Within r2SCAN, La4Fe6O15 (Cm) is found to have a bulk modulus K of 116 GPa.